DFT results

r2SCAN with independent particles and r2SCAN's gap, at 450 nm run on rock-salt SrTe, gap: own, wavelength: 450, thickness: 500 finished: index of refraction at λ = 450 nm (if hν is below the direct bandgap) = 2.89, optical birefringence at λ = 450 nm (provided ħω is below the direct bandgap) = 0.000